With HSE06, we obtain for the symmetric (101)[010] tilt boundary of a rutile TiO2 bicrystal (remark: not checked against measurements; may depend on the cell's size; a lower structure may exist) a work of separation of 2.22 J/m2.
Calculations on a (001) twinning interface in monoclinic HfO2 with PBEsol (remark: not checked against measurements; may depend on the cell's size) yield a work of separation of 2.81 J/m2.